DFT results

r2SCAN+rVV10 gives Tl₂TeCl₆ (space group Fm3̄m, No. 225) a B_0 of 23 GPa. r²SCAN gives ScCoSi (space group P4/nmm, No. 129) a crystal density of 4.85 g/cm3, an energy above the convex hull of competing phases of 40 meV per atom, an E_coh of 5.22 eV/atom and a density of states at the Fermi level of 0.53 per eV per atom.